Formula; Space group; System; Theory; Remark; Result
β-Ga2O3; C2/m; interstitial Al, charge +3; PBEsol; -; "Al-O bond length (2 nearest O atoms) 1.80 Å; stretching force constant between aluminum and each of its 2 nearest oxygen atoms 10.9 eV/Å²; Al–O distance (3rd nearest O atom) 1.84 Å; spring constant for stretching between aluminum and the 3rd closest oxygen atom 8.5 eV/Å²; distance between Al and its 4th closest O neighbour 1.95 Å; k_stretch(Al–O) for the 4th nearest O 2.4 eV/Å²"
wurtzite GaN; P63mc; Fe on Ga's site next to S on N's site, in its lowest form at each charge; HSE06; not checked against measurements; "(0/1+) charge transition level above the VBM 1.88 eV; rate of change with pressure of ET − EV for the (+1/0) level 4 meV/GPa; pressure coefficient of the energy separation from the (+1/0) level up to the CBM 34 meV/GPa"
single interstitial La atom in a-MgSiO3; -; mean over cells' lowest sites; HSE06 on r²SCAN geometries; "not checked against measurements; a learned potential made the glass; a charge between them is left out, as it didn't stay on the guest"; (1+/3+) charge transition level above the VBM 4.26 eV
surface reaction Si3H8* → SiH3SiHSiH3* + H* over CoSi(100) (Co/Si termination) at a Me-amd coverage of 3.2 per nm²; -; 1.56 nm² cell, Me-amd: N,N'-dimethylacetamidinate; optB88-vdW//rev-vdW-DF2; "the same calculation in rev-vdW-DF2 missed its lab check on clean surfaces' barriers; the layer rearranges into a lower form than its reference; the layer has a lower arrangement that the search missed; the barrier may be far too high, as the path may not begin at the reactant's lowest pose"; ETS − E(separately adsorbed products) 1.01 eV